Simulation summary

Compound, System, Theory, Remark, Result
Al(Me-amd)Cl adsorbed on Al/Sc-terminated Al3Sc(111), "Me-amd: N,N'-dimethylacetamidinate", RPBE//rev-vdW-DF2, the same calculation in rev-vdW-DF2 missed its lab check, "formation energy (against Al(s), CH4(g), NH3(g), HCl(g) and H2(g)) 2.88 eV"
CH3CH2C(O)CCHC adsorbed on Mo(110), -, optB88-vdW//rev-vdW-DF2, the same calculation in rev-vdW-DF2 missed its lab check, "formation energy (against CH4(g), H2O(g) and H2(g)) 3.86 eV"
CHC adsorbed on the N/Ti-terminated TiN(100) surface, -, RPBE//rev-vdW-DF2, the same calculation in rev-vdW-DF2 missed its lab check, formation energy (against CH4(g) and H2(g)) 4.33 eV
CH2CCCH adsorbate on Rh(211), -, r²SCAN+rVV10//rev-vdW-DF2, the same calculation in rev-vdW-DF2 missed its lab check; the slab's lower magnetic state isn't used, formation energy (against CH4(g) and H2(g)) 3.89 eV
CNC(CH3)NC adsorbed on the Co/Si-terminated CoSi(100) surface, -, r²SCAN+rVV10//rev-vdW-DF2, the same calculation in rev-vdW-DF2 missed its lab check; the slab's lower magnetic state isn't used, "formation energy (against CH4(g), NH3(g) and H2(g)) 6.98 eV"
BBB adsorbed on C54-TiSi2(111) with Si termination, -, r²SCAN+rVV10//rev-vdW-DF2, the same calculation in rev-vdW-DF2 missed its lab check; the surface itself rearranges, formation energy (against BH3(g) and H2(g)) -1.96 eV
CH2C(CH2)NCCH2 on the Al-terminated (001) surface of θ-phase CuAl2, -, r²SCAN+rVV10//rev-vdW-DF2, the same calculation in rev-vdW-DF2 missed its lab check; the surface itself rearranges, "formation energy (against CH4(g), NH3(g) and H2(g)) 5.25 eV"
Ru(chd)(CO)2 adsorbed on Ru(10-15), "chd: 1,3-cyclohexadiene", RPBE//rev-vdW-DF2, "the same calculation in rev-vdW-DF2 missed its lab check; some starts fell apart, so it may be short-lived", "formation energy (against Ru(s), CH4(g), H2O(g) and H2(g)) 8.85 eV"
H adatom on Ir(211) already carrying 9.1 NH species/nm², 1.09 nm² of surface per periodic cell, rev-vdW-DF2, "this method missed its lab check on clean surfaces; the layer rearranges into a higher form than its reference, and a lower one may exist", formation energy (against H2(g)) -0.30 eV; change in adsorption energy from the clean surface (positive if weaker) 0.47 eV
CH2N on the Mo/Si-terminated (110) surface of tetragonal MoSi2, -, RPBE//rev-vdW-DF2, the same calculation in rev-vdW-DF2 missed its lab check, "formation energy (against CH4(g), NH3(g) and H2(g)) 1.28 eV"
"fluorine interstitial defect in a-In-Ga-O, In/Ga = 1/5", "fluoride site in the -1 state, F–cation distances 1.95 Å (Ga) and 2.30 Å (In), EF at the CB edge, ref. ½F2", HSE06 (relaxed in HSE06), a learned potential made the glass; not checked against measurements; one site in one model, formation energy (charge -1) -3.41 eV
F_O defect in amorphous InGaZnO4, "O site originally coordinated by Zn (1.91 Å) and three In (2.16, 2.16, 2.29 Å), EF at the CBM, referenced to ½F2 and ½O2", HSE06 (relaxed in HSE06), a learned potential made the glass; not checked against measurements; one site in one model, formation energy (charge +1) -0.71 eV